Zr₆PtSb₂ [P6̄2m], (112̄0) face, terminated by 2 Zr over PtSb₂ and, on the other side, terminated by Zr over 2 Zr
functional: r2SCAN
average surface energy: 1.64 J m-2
mean direction-averaged surface stress (tensile positive): 0.7 N/m

LaRuGe₃ [I4mm], (1 0 1) face, terminated by half a plane of La over Ge
functional: r2SCAN
average surface energy: 1.30 J m-2
mean direction-averaged surface stress (tensile positive): 1.5 N/m

ordered In₀.₇₅Ga₀.₂₅Sb [P4̄3m], (2 1 0) face, terminated by half a plane of Sb over 2 In and, on the other side, terminated by half a plane of Sb over Sb and InGa
functional: r2SCAN+rVV10
average surface energy: 0.74 J m-2
mean direction-averaged surface stress (tensile positive): 1.0 N/m

HfPdGa [P-62c], (10-10) surface, ending in half a plane of Ga over 2 Pd and, on the other side, ending in half a plane of Ga over Hf
functional: r2SCAN
average surface energy: 1.97 J m-2
mean direction-averaged surface stress (tensile positive): 1.6 N/m

Y₂CdGe₂ [P4/mbm], (1 0 0) face, terminated by Cd over Ge and, on the other side, terminated by Ge over Y
functional: r2SCAN
average surface energy: 1.14 J m-2
mean direction-averaged surface stress (tensile positive): 0.7 N/m

Cu4Ti7S16 [R3m], (10-11) surface, ending in 4 S over Cu, 3 Ti and Cu and, on the other side, ending in Cu over 3 S
functional: r2SCAN
average surface energy: 0.58 J m-2
mean direction-averaged surface stress (tensile positive): 0.5 N/m

Ca4Mg3Ag [P4/mmm], (001) surface, ending in Ca over Mg, Ca, Mg, Ca and Ag and, on the other side, ending in Mg over Ca and Ag
functional: r2SCAN
average surface energy: 0.70 J m-2
mean direction-averaged surface stress (tensile positive): 0.8 N/m

YIrGe2 [Immm], (001) surface, ending in 2 Y over 2 Ge and, on the other side, ending in 2 Ge over 2 Ir
functional: r2SCAN
average surface energy: 1.36 J m-2
mean direction-averaged surface stress (tensile positive): 0.0 N/m

Ir3Si [I4/mcm], (110) surface, ending in Ir2Si2 over Ir and, on the other side, ending in Ir over 2 Ir
functional: r2SCAN
average surface energy: 3.08 J m-2
mean direction-averaged surface stress (tensile positive): 2.1 N/m

Nb₇S₈ [P3m1], (101̄1) face, terminated by S over S and Nb₃S and, on the other side, terminated by 2 S over Nb
functional: r2SCAN
average surface energy: 0.87 J m-2
mean direction-averaged surface stress (tensile positive): 1.3 N/m

LaAg₂In [Fm3̄m], (1 1 1) face, terminated by half a plane of Ag over La and, on the other side, terminated by half a plane of Ag over In
functional: r2SCAN
average surface energy: 1.03 J m-2
mean direction-averaged surface stress (tensile positive): 1.6 N/m

ordered Mg₀.₇₅Hg₀.₂₅S [Pmn2₁], (1 0 0) face, terminated by Mg₂S₂ over MgHgS₂ and, on the other side, terminated by MgHgS₂ over Mg₂S₂
functional: r2SCAN
average surface energy: 0.53 J m-2
occupied surface-state energy relative to the VBM: 0.11 eV
mean direction-averaged surface stress (tensile positive): 0.1 N/m

CaLa₂Se₄ [I4̄2d], (1 0 1) face, terminated by half a plane of La over Se and Ca
functional: r2SCAN+rVV10
average surface energy: 0.91 J m-2
lowest empty surface level below the bottom of the conduction band: 0.26 eV
mean direction-averaged surface stress (tensile positive): -0.1 N/m

B2 ZrPd [Pm3̄m], (1 1 1) face, terminated by Pd over Zr and, on the other side, terminated by Zr over Pd
functional: r2SCAN
average surface energy: 1.60 J m-2
mean direction-averaged surface stress (tensile positive): 2.1 N/m

Na₄Si₂₃ [Pm3̄n], (1 1 0) face, terminated by Si (out of NaSi) over Si and, on the other side, terminated by Na (out of NaSi) over 2 Si
functional: r2SCAN
average surface energy: 0.89 J m-2
mean direction-averaged surface stress (tensile positive): -0.3 N/m

Dy2Ni2Al [Immm], (101) surface, ending in Al over Dy and, on the other side, ending in Dy over 2 Ni
functional: r2SCAN
average surface energy: 1.65 J m-2
mean direction-averaged surface stress (tensile positive): 1.3 N/m

DyPt₂Ge₂ [P4/nmm], (0 0 1) face, terminated by Dy over Pt and, on the other side, terminated by Ge over 2 Pt
functional: r2SCAN
average surface energy: 1.47 J m-2
mean direction-averaged surface stress (tensile positive): 0.6 N/m

Sc3In2Ga [P4/mmm], (100) surface, ending in 3 Sc over In2Ga and, on the other side, ending in In2Ga over 3 Sc
functional: r2SCAN
average surface energy: 1.43 J m-2
mean direction-averaged surface stress (tensile positive): 0.7 N/m

Y₃Mg₂Au₃In [Amm2], (0 1 0) face, terminated by Au over Y and, on the other side, terminated by Mg over YAuIn
functional: r2SCAN
average surface energy: 1.19 J m-2
mean direction-averaged surface stress (tensile positive): 0.8 N/m

Sc₆FeTe₂ [P6̄2m], (112̄0) face, terminated by Sc over 2 Sc and, on the other side, terminated by Sc over 2 Sc and FeTe₂
functional: r2SCAN
average surface energy: 0.97 J m-2
mean direction-averaged surface stress (tensile positive): 0.4 N/m

Mg₃Pd₄Ga [I4/mmm], (0 0 1) face, terminated by 2 Pd over MgGa and, on the other side, terminated by 2 Mg over 2 Pd
functional: r2SCAN
average surface energy: 1.54 J m-2
mean direction-averaged surface stress (tensile positive): 1.3 N/m

BiInSe₂ [C2/m], (0 0 1) face, terminated by half a plane of Se over BiSe and, on the other side, terminated by half a plane of Se over In
functional: r2SCAN+rVV10
average surface energy: 0.48 J m-2
mean direction-averaged surface stress (tensile positive): 0.4 N/m

pyrochlore Nd₂Pt₂O₇, (1 1 0) face, terminated by 2 O over NdPt and, on the other side, terminated by NdPtO₃ over 2 O
functional: r2SCAN
average surface energy: 1.62 J m-2
mean direction-averaged surface stress (tensile positive): -1.5 N/m

YRh3C [Pm-3m], (111) surface, ending in C over YRh3 and, on the other side, ending in YRh3 over C
functional: r2SCAN
average surface energy: 1.95 J m-2
mean direction-averaged surface stress (tensile positive): 2.2 N/m